compound, space group, system, theory, remark, result
V_O + 2 F near the a-Al₂O₃/a-InGaZn₄O₇ interface, -, distance from interface 2 into the amorphous InGaZn₄O₇: 0.2 Å, HISS, one site in one model; not checked against measurements, "binding energy against dissociation into 2 free F atoms (positive = bound), with charge 0 conserved 10.05 eV; binding energy of 2 F relative to free atoms (positive = bound), with the Fermi level at the conduction band minimum of amorphous InGaZn₄O₇ 10.05 eV"
amorphous gallium-zinc oxide (1:5 Ga:Zn), -, "Ga atom (with a share of the trapped electrons; neighbours O at 1.83, 1.89 and 1.90 Å; nearest metal Zn at 2.60 Å; 1.55 Å from the defect) at an O vacancy (charge 0; the missing O was bonded to 1 Ga and 2 Zn; nearest metals Ga at 1.6 Å, Zn at 1.6 Å, Zn at 1.7 Å, Zn at 3.2 Å and Ga at 3.3 Å)", r2SCAN ΔSCF, not checked against measurements; a learned potential made the glass, Ga 2p BE shift vs. mean Ga BE of the defect-free film -0.20 eV
"slab model of the orthorhombic Pbcn ZrO₂ (001) surface (free-standing, 8 cation layers)", -, "5.0 x 5.6 x 5.2 Å reference cell for hkl, uncovered surfaces", HSE06 on r2SCAN+rVV10 geometries, "not checked against measurements; the Pbcn crystal isn't quite a minimum; the film left that phase as it relaxed, and what it became depends on the search; the k-mesh can miss a band edge", average ionization potential of the two surfaces 8.40 eV; electron affinity averaged over both surfaces 3.36 eV; theoretical VBM–CBM gap (counting any surface states) 5.04 eV
"Lu-doped layered hexagonal Al₀.₆₇Sc₀.₃₃N (8.33% of cation sites, layers held flat)", -, "0 GPa, Al₂₈Sc₁₆Lu₄N₄₈ quasirandom supercell, single configuration", r²SCAN, the same calculation in HSE06 missed its lab check, theoretical VBM–CBM gap (counting any defect levels) 1.59 eV
gaseous NiCl2(NH3), -, name: amminedichloronickel, ωB97M-V//ωB97X-D3(BJ), "the singlet is spin-contaminated, so the true gap may differ much", electronic energy of the singlet state with respect to the triplet state 0.48 eV
amorphous Al2O3 with 7.2 OH per nm², -, "reaction Mo(MeCp)(CO)2(NO) → Mo(MeCp)(CO)(NO)* + CO (Mo(MeCp)(CO)2(NO) = dicarbonyl(methylcyclopentadienyl)(nitrosyl)molybdenum) at a full inhibitor layer of acetic acid (bound by AcOH + OH* → C2H3O2* + H2O; 5.4 per nm²), less one molecule per cell,, 1.11 nm² cell", ωB97M-V//r2SCAN+rVV10, not checked against measurements; one patch of a glass that a learned potential made; the reference layer relaxed to a lower form; the slab has a lower form, "E_TS relative to the separated reactants 1.78 eV; activation energy from the adsorbed state 2.84 eV; change in transition-state energy on inhibition, inhibited minus uninhibited, most favourable site on each surface 1.97 eV; ΔE_r for forming the adsorbed products from the non-interacting reactants 0.55 eV; ΔE_r for non-interacting reactants going to non-interacting products 0.74 eV"
tetragonal (P42/nmc) Hf0.5Zr0.5O2 with Ge on 6.25% of the cation sites, -, "clamped to the polar phase's (111) plane at -3% biaxial strain, in its own lowest orientation, one quasi-random Hf15Zr15Ge2O64 cell", LDA, "the same calculation in r2SCAN+rVV10 missed its lab check; the tetragonal cell is distorted, and is tetragonal only on average", "⟨ε^S⟩, static relative permittivity 31.9; static permittivity normal to the film at fixed strain, with its fourfold axis at about 55° to the film's normal 37.3; lowest principal clamped static permittivity ε^S 18.5; intermediate principal static dielectric constant (strain-clamped) 32.3; maximum principal static dielectric constant, strain-clamped 44.8"
a-SiO₂ slab with 4.1 surface OH per nm², -, "reaction O-H* + SiH2(NEt2)2 → O-SiH(NEt2)2* + H2 (SiH2(NEt2)2 = bis(diethylamino)silane), cell footprint 1.45 nm²", r2SCAN+rVV10, not checked against measurements; one patch of a glass that a learned potential made; the slab has a lower form, ΔE_r for forming the adsorbed products from the non-interacting reactants -2.04 eV; ΔE_r for non-interacting reactants going to non-interacting products -1.98 eV; energy cost of desorbing the volatile by-product 0.06 eV
free pair of neutral hydrogen and silver atoms, -, "lowest electronic state found, unrestricted calculation", scalar-relativistic r2SCAN, -, N_α − N_β at R = 0.05 Å 0.00; N_α − N_β at R = 0.07 Å 0.00; N_α − N_β at R = 0.1 Å 0.00; N_α − N_β at R = 0.125 Å 0.00; N_α − N_β at R = 0.15 Å 0.00; N_α − N_β at R = 0.2 Å 0.00
non-crystalline Ga₂O₃, -, "O atom (neighbours Ga at 1.89 Å (which has 5 O), Ga at 1.90 Å (4 O), Ga at 1.93 Å (4 O); 3.84 Å from the defect) at an O vacancy (charge +2; the missing O was bonded to 3 Ga; nearest metals Ga at 1.7 Å, Ga at 2.0 Å, Ga at 2.0 Å, Ga at 3.0 Å and Ga at 3.5 Å)", HSE06 on r2SCAN geometries, such values missed their lab check; a learned potential made the glass; includes a lasting rearrangement of the glass, electric quadrupole coupling constant C_Q of the O-17 nucleus 7.05 MHz; EFG tensor asymmetry 0.26
zirconium trialuminide, Pm3̄m, 0.2 at.% Zr-rich, RPBE + transition-state theory with r2SCAN vibrations, the same calculation in r2SCAN missed its lab check on diffusion in compounds; a lower path may exist, "Arrhenius activation energy of the Zr net-transport diffusion coefficient (not the tracer one) at 300 °C 1.30 eV; lg D of Zr at 100 °C, mass-transport diffusivity rather than tracer diffusivity, D in cm² s⁻¹ -23.1; lg D of Zr at 300 °C, mass-transport diffusivity rather than tracer diffusivity, D in cm² s⁻¹ -17.0; lg D of Zr at 400 °C, mass-transport diffusivity rather than tracer diffusivity, D in cm² s⁻¹ -15.3"
gaseous CrMe, -, name: methylchromium, ωB97X-D3(BJ), -, R_Cr–C 2.063 Å
ion-pair production in the gas phase (e + SnH₂(C₂H₄) → SnH(C₂H₄)⁺ + H⁻ + e), -, -, ωB97M-V//ωB97X-D3(BJ), not checked against measurements, thermodynamic energy threshold E_thr at 0 K 8.41 eV
electron-induced loss of a singly charged iodine cation from gas-phase HfCl₃I leaving neutral HfCl₃ and 2 free electrons, -, -, ωB97M-V//ωB97X-D3(BJ), "not checked against measurements; includes a large, rough spin-orbit shift", thermodynamic energy threshold E_thr at 0 K 13.92 eV
amorphous In-Ga-Zn-O (In:Ga:Zn = 5:1:3), -, "O atom (neighbours Zn at 2.04 Å (which has 4 O), Zn at 2.05 Å (4 O), In at 2.11 Å (5 O), In at 2.16 Å (5 O); 2.51 Å from the defect) at an O vacancy holding two H (charge 0; as two H on metals; the missing O was bonded to 3 In and 1 Zn; nearest metals In at 2.0 Å, In at 2.5 Å, Zn at 2.5 Å, In at 2.7 Å and In at 2.8 Å)", HSE06 on r2SCAN geometries, such values missed their lab check; a learned potential made the glass; includes a lasting rearrangement of the glass, electric quadrupole coupling constant C_Q of the O-17 nucleus 1.94 MHz; EFG tensor asymmetry 0.47
gas-phase reaction TiCl3(OiPr) → TiCl3 + OiPr, -, -, a collision-limit estimate on PBE0-D3(BJ), not checked against measurements, "log10(k∞,max/s⁻¹) at 200 °C -23.7; log10(k∞,max/s⁻¹) at 300 °C -16.2; log10(k∞,max/s⁻¹) at 400 °C -11.0"